Calculated properties

Boltzmann equation in the hybrid HSE06 gives calcium ferrite-type Al₂CaO₄ a coherence (tunnelling) conductivity normalised to total κ_L at 300 K (HSE06 + BTE) of 5.86 %, an anisotropy factor κ_lat(max)/κ_lat(min) at T = 300 K from the BTE with the HSE06 hybrid functional of 2.32, a lowest principal lattice thermal conductivity κ_lat at T = 300 K with the HSE06 hybrid functional of 9.26 W m-1 K-1, a HSE06-BTE average phonon linewidth normalized by frequency at 300 K of 1.06 % and an orientationally averaged κ_ph at T = 300 K from the BTE with HSE06 force constants of 13.60 W m-1 K-1.